Ru2IrCuAl4 (P4/mmm, no. 123), Al-site Ga (Ga(Al)), 1 in 16
functional: r2SCAN-L
near-Fermi-level density of states (DOS, window half-width ≈ 0.4 eV): 0.316 states/eV per atom

CdTiTeO6 (P312, no. 149), (11-20) surface plane, 5.2 Å film
functional: DFT-HSE06
theoretical minimum direct band gap: 3.685 eV

AuBi2Sb (R-3m, no. 166)
functional: r2SCAN+SOC
near-Fermi-level density of states (DOS, window half-width ≈ 0.2 eV): 0.465 states/eV per atom
⟨vF⟩: 10.08 10⁵ m/s

Mg3ZnAl3 (P63/m, no. 176), Al-site Hg (Hg(Al)), 1 in 12
functional: PET-MAD-S 1.6 (machine-learned potential)
substitution energy: -0.01 eV

MgRuCo2C (P4/mmm)
functional: DFT-r2SCAN
net magnetic moment μ: 0.40 μ_B/atom

CaZn2Si2 (I4/mmm, no. 139), Si-site Al (Al(Si)), 1 in 10
functional: DFT-PBEsol
near-Fermi-level density of states (DOS, window half-width ≈ 0.4 eV): 0.214 states/eV per atom

ScPd2Sn (P63/mmc), (10-10) surface, 11.6 Å film
functional: DFT-HSE06
remark: doubtful: it includes the strain energy of another functional's geometry
E_surf: 1.56 J m⁻²

LiNbO3-type MgTiO3 (R3c, no. 161), Mg-site W (W(Mg)), 1 in 8
functional: DFT (LDA)
theoretical largest spacing between adjacent energy levels near the Fermi level: 2.483 eV
theoretical occupied-unoccupied gap: 0.191 eV
experiment: undoped MgTiO3 (R-3): band gap = 3.7 eV (298 K)

Ta2W2Se7Te (Pm, no. 6), Ta-site Nb (Nb(Ta)) (next to 5 Se and 1 Te), 1 in 4
functional: BEEF-vdW
remark: doubtful: it includes the strain energy of another functional's geometry
substitution energy: -0.25 eV

MgScZn3 (P21/m, no. 11), neutral native Sc interstitial (Sc(i)), 40-atom cell, from the pure elements
functional: DFT-r2SCAN
formation energy: 1.61 eV

Rh6Zn5B (Immm, no. 71), (001) surface plane, 12.2 Å film
functional: DFT-r2SCAN
mean distance to the closest neighbouring atom: 2.425 angstrom
film thickness (nucleus to nucleus): 10.79 angstrom
smallest interatomic separation: 2.227 angstrom

VPt2Pd (P4/mmm), neutral V-on-Pd antisite, 32-atom cell, from the pure elements
functional: SevenNet-l3i5 (machine-learned potential)
formation energy: -0.73 eV

Nb2ZnAl3 (P63/mmc, no. 194), Zn-site Ni (Ni(Zn)), 1 in 6
functional: MS1
remark: doubtful: it includes the strain energy of another functional's geometry
substitution energy: -1.53 eV

MgFe3C (Pm-3m, no. 221)
functional: vdW-DF-C09
near-Fermi-level density of states (DOS, window half-width ≈ 0.4 eV): 0.858 states/eV per atom
spin polarization ratio near the Fermi energy: -50.41 %
largest atomic spin magnetic moment: 1.381 μ_B

USb2 (P4/nmm, no. 129)
functional: DFT-r2SCAN
remark: doubtful: the cells may be in different spin or electronic states, so their differences needn't come from the stated change
near-Fermi-level density of states (DOS, window half-width ≈ 0.4 eV): 1.358 states/eV per atom

K4InBr5 (I4/m, no. 87), (001) surface plane, 6.5 Å film
functional: PBEsol+D3
remark: doubtful: it includes the strain energy of another functional's geometry
E_surf: 0.20 J m⁻²

NbW2S3Te3 (Cm, no. 8), S-site As (As(S)) (site 2 of 3), 1 in 9
functional: HISS
near-Fermi-level density of states (DOS, window half-width ≈ 0.4 eV): 0.216 states/eV per atom

RbCuF3 (P4/mbm, no. 127)
functional: DFT-r2SCAN
near-Fermi-level density of states (DOS, window half-width ≈ 0.4 eV): 0.289 states/eV per atom

TiPd2Sn, (100) film, about 8 Å thick ({110} on the underlying tetragonal axes), with Ni for the outermost Pd
functional: DFT-PBEsol
mean distance to the closest neighbouring atom: 2.564 angstrom
geometric thickness (center to center of the outermost atoms): 6.657 angstrom
distance from a substituted site to the nearest host atom in the film: 2.369 angstrom

HfTi2VSe8 (P2/m, no. 10), sheet, 2 layers
functional: BEEF-vdW
net magnetic moment μ: 0.10 μ_B/atom

Sr3V2O8 (R-3m, no. 166), vanadium-site Ce (Ce(V)), 1 in 4
functional: DFT-PBEsol
unit-cell parameter a: 5.645 angstrom
unit-cell edge length c: 20.58 angstrom
average nearest-neighbor distance at the 4-coordinate dopant site: 2.014 angstrom
volumetric strain based on volume per atom: 5.012 %

LiNbO2 (R3m, no. 160), (11-20) surface plane, 5.8 Å film
functional: HISS+SOC
electron affinity: 2.40 eV

Ag3Co3Al2 (Pm, no. 6)
functional: PBEsol+DMFT
largest paramagnetic-state d-shell local moment at long times: 1.191 μ_B
largest instantaneous d-shell moment m_inst: 1.685 μ_B
mass enhancement m*/m: 2.817

Au5Cu (P-62m, no. 189)
functional: DFT-r2SCAN
near-Fermi-level density of states (DOS, window half-width ≈ 0.2 eV): 0.288 states/eV per atom

Rb3Li2I5 (Immm), (010) surface, 12.2 Å film
functional: r2SCAN+D3(BJ)-ATM
E_surf: 0.16 J m⁻²

ordered Ba0.25Sr0.75O2 (Immm, no. 71)
functional: DFT-HSE06
atomic volume: 14.7 A^3/atom

La4Ni3Sb8 (Fmm2, no. 42), neutral Ni-site vacancy (V(Ni)) (site 1 of 2), 30-atom cell
functional: DFT-r2SCAN
near-Fermi-level density of states (DOS, window half-width ≈ 0.4 eV): 0.556 states/eV per atom

RhPt4Al5 (P4/m, no. 83), (110) surface plane, 9.5 Å film
functional: DFT-HSE06
near-Fermi-level density of states (DOS, window half-width ≈ 0.2 eV): 0.346 states/eV per atom

Fr3FeF6 (Fm-3m, no. 225), (110) surface plane, 10.1 Å film
functional: DFT-PBEsol
largest atomic spin magnetic moment: 4.036 μ_B

ordered ZnS0.5Se0.5 (Pm, no. 6), Se-site P (P(Se)) (site 2 of 4), 1 in 8
functional: DFT-PBEsol
substitution energy: 1.88 eV

CsRbH2Cl4 (I422, no. 97), (100) surface plane, 3.6 Å film
functional: DFT-PBEsol
IP: 6.91 eV

Al2Se3 (Cmc21, no. 36)
functional: HSE06+D3(BJ)
bulk modulus K: 46 GPa